Q: What does HSE06 on r²SCAN+rVV10 geometries give for 2H-WS$_{2}$:V (P63/mmc, [V] = 7.7×10²⁰ cm⁻³, 4.17% of W sites) (ordered uncharged dopants in a bulk layered crystal, r2SCAN+rVV10-optimized lattice of the undoped material, spin-orbit effects ignored) (remark: this method missed its lab check)?
A: The optical effective mass m*$_{opt}$ (undoped host, rigid bands, same hole concentration) is 0.740 m_e and the unscreened plasma frequency ħω_p (rigid-band model of the undoped host, same hole density) is 1.19 eV.

Q: What does DFT-r2SCAN give for Si$_{3}$Ge (space group P-4m2) in which In replaces 2.08% of the Ge atoms (2.5×10²⁰ cm⁻³) (ordered alloy supercell, periodic charge-neutral doping, pristine r2SCAN lattice constants, SOC not included) (remark: the same calculation in HSE06 missed its lab check)?
A: The optical effective mass m*$_{opt}$ (undoped host, rigid bands, same hole concentration) is 0.317 m_e and the unscreened plasma frequency ħω_p (rigid-band model of the undoped host, same hole density) is 1.05 eV.

Q: What does TASK on r²SCAN geometries give for Si$_{3}$Ge (space group P-4m2) in which B replaces 6.25% of the Ge atoms (7.5×10²⁰ cm⁻³) (ordered alloy supercell, periodic charge-neutral doping, pristine r2SCAN lattice constants, SOC not included) (remark: the same calculation in HSE06 missed its lab check)?
A: The optical effective mass m*$_{opt}$ (undoped host, rigid bands, same hole concentration) is 0.315 m_e and the unscreened plasma frequency ħω_p (rigid-band model of the undoped host, same hole density) is 1.82 eV.

Task: estimate the DFT-r2SCAN result for SiGe:Sb (F-43m, N_Sb = 2.2×10²⁰ cm⁻³, 0.926% of Si sites) (ordered alloy supercell, periodic charge-neutral doping, pristine r2SCAN lattice constants, SOC not included) (remark: the same calculation in HSE06 missed its lab check).
Answer: rigid-band electron optical effective mass of the undoped host at equal carrier density 0.315 m_e and bare plasma frequency ω$_{p}$ of the pristine host under rigid-band n-type doping to the same carrier density 0.974 eV